When a Cd dopant on a Zn site (next to 4 Te) in HgZnSeTe (space group No. 115) (1 of 8 replaced) is calculated with MACE-MPA-0 (machine-learned potential), the substitutional energy is 0.1 eV.
When Sb substituting for Se (site 1 of 2) in Hf5S6Se4 (space group C2/m) (1 in 12) is calculated with r²SCAN+D3(BJ)-ATM+SOC (remark: doubtful: it includes the strain energy of another functional's geometry), the substitutional energy is 3.0 eV.
When Au substituting for Mg in MgHg2Zn2Te5 (space group I-4m2) (1 in 5) is calculated with optB88-vdW (remark: doubtful: it includes the strain energy of another functional's geometry), the substitutional energy is 2.5 eV.
We ran DFT-r2SCAN on a Cd dopant on an Au site in BaAgAuS2 (barium silver gold sulfide) (space group No. 12) (1 of 6 replaced) and found that its substitutional energy is 0.7 eV.
When a Pb dopant on a Ga site in intermetallic CaRh3Ga2 (space group No. 191) (1 of 12 replaced) is calculated with DFT-r2SCAN, the substitutional energy is 1.6 eV.
When a Sn dopant on a Ga site in intermetallic Hf4FeGa (space group No. 124) (1 of 4 replaced) is calculated with DFT (LDA) (remark: doubtful: it includes the strain energy of another functional's geometry), the substitutional energy is 0.3 eV.
When a Zn dopant on an In site (6-fold site) in Ba2In2O5 (barium indium oxide) (space group No. 46) (1 of 8 replaced) is calculated with DFT-PBEsol, the substitutional energy is 2.0 eV.
When an I dopant on a Te site in tetradymite (Bi2Te2S) (space group No. 166) (1 of 14 replaced) is calculated with rVV10, the substitutional energy is -0.2 eV.
When a Hg dopant on a Mg site in MgCdZn2Se4 (magnesium cadmium zinc selenide) (space group No. 25) (1 of 4 replaced) is calculated with MS-B86bl (remark: doubtful: it includes the strain energy of another functional's geometry), the substitutional energy is 2.3 eV.
When a W dopant on an In site in intermetallic Pd3In (space group No. 221) (1 of 8 replaced) is calculated with DFT-r2SCAN, the substitutional energy is 0.8 eV.
When Sc substituting for Zr in ZrNbV4 (space group F-43m) (1 in 4) is calculated with DFT-HSE06 (remark: doubtful: it includes the strain energy of another functional's geometry), the substitutional energy is 1.0 eV.
We ran SevenNet-0 (machine-learned potential) on an Au dopant on a Ru site in intermetallic CaRu2Ga3 (space group No. 63) (1 of 8 replaced) and found that its substitutional energy is 0.0 eV.
We ran DFT-PBEsol on a Ga dopant on an In site in CsCl-type RhIn (space group No. 221) (1 of 16 replaced) and found that its substitutional energy is -0.3 eV.
We ran DFT-r2SCAN on a Hg dopant on an Al site in Nb4AlC2P (space group No. 187) (1 of 4 replaced) and found that its substitutional energy is 0.7 eV.
We ran DFT-PBEsol on a Cu dopant on a Pd site in intermetallic FePd2Ni7 (space group No. 10) (1 of 6 replaced) and found that its substitutional energy is -0.1 eV.
When an In dopant on a Ge site in A15 Mo3Ge (1 of 8 replaced) is calculated with DFT-PBEsol, the substitutional energy is 1.4 eV.
We ran DFT-HSE06 on an As dopant on an O site in cubic SnO2 (space group No. 205) (1 of 16 replaced) (remark: doubtful: it includes the strain energy of another functional's geometry) and found that its substitutional energy is 7.1 eV.
We ran PET-OMat-S (machine-learned potential) on Se substituting for S (site 6 of 8) in Hf2ZrTaS8 (space group Cm) (1 in 16) (remark: doubtful: it includes the strain energy of another functional's geometry) and found that its substitutional energy is 0.4 eV.
We ran PET-OMAD-S (machine-learned potential) on an In dopant on a W site (site 1 of 2) in SnW2MoS8 (tin tungsten molybdenum sulfide) (space group No. 25) (1 of 4 replaced) (remark: doubtful: it includes the strain energy of another functional's geometry) and found that its substitutional energy is 3.5 eV.
We ran vdW-DF2 on a Zr dopant on a Sc site in intermetallic LaScNi4 (space group No. 216) (1 of 4 replaced) (remark: doubtful: it includes the strain energy of another functional's geometry) and found that its substitutional energy is 0.8 eV.
We ran DFT-PBEsol on an Au dopant on a Cu site (site 4 of 5) in intermetallic CoCu7 (space group No. 10) (1 of 28 replaced) and found that its substitutional energy is 0.1 eV.
We ran r²SCAN+D3(BJ) on I substituting for S (site 1 of 4) in Mo4S4Se3Te (space group P1) (1 in 8) and found that its substitutional energy is 1.9 eV.
When a P dopant on a N site (6-fold site) in LaTaN2O (space group No. 42) (1 of 16 replaced) is calculated with DFT-PBEsol, the substitutional energy is 2.9 eV.
When a Ta dopant on a Cu site in eta-Ti4Cu2O (1 of 8 replaced) is calculated with DFT-HSE06 (remark: doubtful: it includes the strain energy of another functional's geometry), the substitutional energy is 1.2 eV.